Calculated properties

crystal; space group; functional; remark; excess enthalpy over a mechanical mixture of P42/mmc TaO2F and P42/mmc SbO2F [meV/atom]
TaSbO4F2; No. 121; DFT (PBE); doubtful: it includes the strain energy of another functional's geometry; -50.59
TaSb3O8F4; No. 69; DFT (PBEsol); doubtful: the cell and its end members may not have kept one structure; -31.01